Calculated properties

Crystal & Case & Method & Distance from O to O (the nearest O) [Å] & Distance from O to O (the 2nd nearest O) [Å] & Stretching force constant between O and O (the 2nd nearest O) [eV/Å²] \\
\hline
baddeleyite (ZrO$_2$) & O_3c site & HSE06 hybrid DFT & 2.54 & 2.57 & 4.8 \\